GGA-PBEsol predicts that Al2NAs in P-4m2 has a volume of 15.6 Å³/atom.

GGA-PBE gives the (10-10) surface of HfZr2N3 in #164 (8.4-Å-thick slab) a surface energy of 2.43 J/m2.

PET-OMat-S (machine-learned potential) predicts that a neutral Si vacancy (next to 1 Mo, 5 Si and 4 W) in W2MoGeSi5 in Cm (27-atom cell, from the pure elements) has a formation energy of 2.27 eV.

LDA gives a two-dimensional (2D) nanosheet of Hg2SiO4 in #70 (2-layer-thick film) a cleavage energy of 0.86 J/m2.

rev-vdW-DF2 gives a sheet of MnPS3 in C2/m (1 layer) (remark: not the ground state) a net magnetic moment of 1.00 μB/atom.

PET-OMat-S (machine-learned potential) predicts that As substituting for Se in BaMgSe2 in R-3m (1 in 14) has a substitution energy of 2.39 eV.

r²SCAN gives the (11-20) surface of YAlO3 in R-3c (5.3 Å film) a mean distance to the nearest neighbour of 1.911 Å, a distance between the film's outermost nuclei of 4.465 Å and a shortest distance between two atoms of 1.803 Å.

GGA-PBEsol predicts that the (110) surface of SiTe2 in #122 (11.1-Å-thick slab) has an ionization energy of 5.46 eV.

PBE+D3(BJ) gives Mo2SSe3 in #156 a lattice constant a of 3.245 Å and a lattice constant c of 12.57 Å.

r2SCAN+D3(BJ)-ATM gives the (110) surface of rutile GeO2 (6.3-Å-thick slab) an electron affinity of 5.81 eV.

vdW-DF-cx gives Hf2CSn MAX phase in P63/mmc a density of states within about 0.4 eV of the Fermi level of 0.354 states/eV per atom.

GGA-PBE gives NaZnH3 in #221 a lattice constant a of 3.685 Å, a density of 3.033 g/cm³, a mean distance to the nearest neighbour of 1.995 Å and a mean distance from Na to its 12 nearest neighbours of 2.606 Å.

PET-OMat-S (machine-learned potential) gives the (110) surface of Ag2CoSn in #216 (9.0-Å-thick slab) a surface energy of 0.69 J/m2.

optB88-vdW gives a two-dimensional (2D) nanosheet of TiSnS4 in #12 (layer count 1) a work function of 6.56 eV.

r²SCAN gives a neutral Se vacancy (site 2 of 6) in Mg3CdZn2Se6 in P3m1 (36-atom cell, from the pure elements) a formation energy of 4.18 eV.

r²SCAN gives the (10-10) surface of PtAu in #166 (4.9-Å-thick slab) a density of states within about 0.2 eV of the Fermi level of 0.921 states/eV per atom.

MEAM (force field) gives MnFe3 in #65 a bulk modulus of 165 GPa.

r²SCAN gives a neutral nickel vacancy defect (site 1 of 2) in CoNi3Si8 in #47 (pure-element reservoirs, 24-atom supercell) a formation energy of 2.75 eV.

PBE+D3(BJ) gives the (11-20) surface of Ga2AlBAs4 in P3m1 (7.7 Å film) (remark: doubtful: it includes the strain energy of another functional's geometry) a surface energy of 0.61 J/m2.

LAK gives TaNbV2O10 in #6 (remark: doubtful: it includes the strain energy of another functional's geometry) an energy of mixing from Ta3NbO10 and NbV3O10 in the Pm structure of 13.93 meV/atom.

GGA-PBE gives the (110) surface of NbTe4 in #124 (9.4-Å-thick slab) a surface energy of 0.14 J/m2.

HSE06@PBE gives α-Ga2O3 a computed band gap of 3.96 eV. Measurements on it find a band gap of 5.1 eV (α, corundum).

PW91 gives the (010) surface of Ba2LaNbO6 in #12 (9.2-Å-thick slab) an ionization energy of 5.03 eV.

GGA-PBEsol gives the (11-20) surface of TiTaCN in #160 (9.2-Å-thick slab) a surface energy of 3.21 J/m2.

PW91 predicts that Ru substituting for Co in TiCoNiSi6 in P3m1 (1 in 4) (remark: doubtful: it includes the strain energy of another functional's geometry) has a substitution energy of 0.83 eV.

GGA-PBEsol predicts that the (11-20) surface of LiNbO3-type LiOsO3 in #161 (7.6-Å-thick slab) has a work function of 5.28 eV.

GGA-PBEsol predicts that the (11-20) surface of Al2CTe in #160 (12.7-Å-thick slab) has a surface energy of 0.42 J/m2.

HSE03 predicts that a neutral O vacancy (next to 3 Mn) in Zn2Mn3O8 in P63mc (26-atom cell) has a computed gap between filled and empty levels of 0.659 eV, a net spin moment of the cell of 18 μB and a largest spin moment on one atom of 2.975 μB.

r²SCAN gives PtPd3Ge4 in #6 a density of states within about 0.4 eV of the Fermi level of 0.281 states/eV per atom.

rSCAN gives HfZr2N2 in #10 (remark: doubtful: it includes the strain energy of another functional's geometry) a formation energy of -1.67 eV/atom.

r²SCAN gives Al2PSb in #160 a highest zone-centre vibration of the computed cell of 418.1 cm⁻¹.

optB86b-vdW gives a sheet of ReMoS2Se2 in C2/m (2 layers) a work function of 4.69 eV.